{"formula": "Co₃NiSe₄S₄", "sg": "#12", "xc": "r²SCAN", "density of states N(E) averaged over approximately EF ± 0.4 eV [states/eV per atom]": 0.529}
{"formula": "Mg₃Y₃CuSi₂", "sg": "#189", "xc": "r2SCAN+SOC", "density of states N(E) averaged over approximately EF ± 0.4 eV [states/eV per atom]": 0.327}
{"formula": "Ti6PtGe2", "sg": "P-62m", "case": "neutral Ti vacancy (13-fold site), 27-atom cell", "xc": "HSE12s", "density of states N(E) averaged over approximately EF ± 0.4 eV [states/eV per atom]": 0.816}
{"formula": "Pd₇ZnAs₂Te₂", "sg": "#12", "case": "Pt_Pd center (6-fold site), 1 in 28", "xc": "SG4", "density of states N(E) averaged over approximately EF ± 0.4 eV [states/eV per atom]": 0.447}
{"formula": "TaZn₂", "sg": "#194", "xc": "r2SCAN+SOC", "remark": "doubtful: the average over energy may be far from the value at the Fermi level itself, and can even change the other way", "density of states N(E) averaged over approximately EF ± 0.4 eV [states/eV per atom]": 0.533}
{"formula": "La₅Ge₂Te", "sg": "#69", "case": "Bi_Ge center (site 2 of 2), 1 in 8", "xc": "GGA-PBEsol", "density of states N(E) averaged over approximately EF ± 0.4 eV [states/eV per atom]": 1.164}
{"formula": "TbCu₄In", "sg": "#216", "xc": "PBEsol+SOC", "density of states N(E) averaged over approximately EF ± 0.4 eV [states/eV per atom]": 1.138, "largest single-site spin moment (m_max) [μB]": 5.686, "highest atom-resolved orbital moment mL in absolute value [μB]": 1.870}
{"formula": "Y₆GaBi₂", "sg": "#189", "case": "Gaᵢ (q = 0) center, 27-atom cell", "xc": "GGA-PBEsol", "density of states N(E) averaged over approximately EF ± 0.4 eV [states/eV per atom]": 1.048}
{"formula": "Ni₂GeS₄", "sg": "#227", "xc": "DFT-LDA", "density of states N(E) averaged over approximately EF ± 0.4 eV [states/eV per atom]": 0.626}
{"formula": "Zr₂Cu₂GeSiP₂", "sg": "#115", "xc": "HSE03", "density of states N(E) averaged over approximately EF ± 0.4 eV [states/eV per atom]": 0.124}
{"formula": "Pt6AuSn", "sg": "P4/mmm", "case": "neutral Au-on-Sn antisite, 32-atom cell", "xc": "r²SCAN", "density of states N(E) averaged over approximately EF ± 0.4 eV [states/eV per atom]": 0.857}
{"formula": "Ag₇Al", "sg": "#225", "case": "Alᵢ (q = 0) center, 32-atom cell", "xc": "r²SCAN", "density of states N(E) averaged over approximately EF ± 0.4 eV [states/eV per atom]": 0.270}